DFT results

Compound	Case	Theory	Remark	Gallium partial atomic charge (IAO scheme, ground state) [e]
slab of GaN with SiO₂-covered polar faces	Ga atom (bonded to 1 O at 1.79 Å and 2 N at 1.84 to 1.85 Å; bonded to the added O; 0.9 Å into the GaN from the interface at the Ga face (0001) of GaN) at a Ga dangling bond (backed by three N) with added O (charge +1; 0.3 Å into the GaN from the interface at the Ga face (0001) of GaN) in a stack	DFT-HSE06	one small model of the interface	1.03